DFT results

## W3MoSi8 (space group Cmmm), +0.5% biaxial strain in the (100) plane
DFT-r2SCAN results
cell volume per atom: 13.5 Å^3/atom

## Sn3CdO4, sheet
DFT-PBE results
calculated VBM–CBM gap: 1.59 eV

## chalcopyrite ZnGeAs2, uniaxial strain ∥ [001]: -1%
PBE+D3(BJ) results
ΔE vs. the undeformed cell: 0.489 meV/atom
axial stress under uniaxial loading (tensile positive): -0.677 GPa

## Zn6S5Se (space group P3m1)
DFT-PBE results
calculated VBM–CBM gap: 2.02 eV